Simulation summary

We ran rVV10 on an atomically thin sheet of orthorhombic F3OW in Cmcm (2 layers) and found that its electron work function is 5.9 eV.